Calculated properties

Compound, Space group, System, Theory, Remark, Result
monoclinic HfO2, P21/c, "interstitial H next to interstitial H, net spin 0 μB at charge 0 and 1 μB at charge -1", HSE06 + one-dimensional multiphonon theory, "one charge is never the lowest (negative U); one vibration describes it poorly; from an extrapolated curve; such values missed their lab check badly, and real capture can be far faster", "electron trapping cross-section at room temperature, direct multiphonon mechanism, trap charge 0 before capture 6.5e-22 cm²; electron trapping cross-section at 450 K, direct multiphonon mechanism, trap charge 0 before capture 2.9e-19 cm²; C_n (300 K, direct multiphonon capture, defect charge q = 0 before capture) 6.1e-15 cm³/s; thermal activation energy of σ_n near 300 K, electron capture at q = 0 0.46 eV"
4H-SiC, -, "substitutional selenium on the carbon site, hexagonal C site, spin moment 1 μB in charge state +1 and 0 μB in charge state 0", HSE06 + one-dimensional multiphonon theory, "from an extrapolated curve; near or past the s-wave limit, so it only shows fast capture; such values missed their lab check badly, and real capture can be far faster", "electron trapping cross-section at room temperature, direct multiphonon mechanism, trap charge +1 before capture 3.3e-13 cm²; electron trapping cross-section at 150 K, direct multiphonon mechanism, trap charge +1 before capture 6.4e-13 cm²; electron trapping cross-section at 450 K, direct multiphonon mechanism, trap charge +1 before capture 2.2e-13 cm²; C_n (300 K, direct multiphonon capture, defect charge q = +1 before capture) 6.5e-06 cm³/s; thermal activation energy of σ_n near 300 K, electron capture at q = +1 -0.02 eV"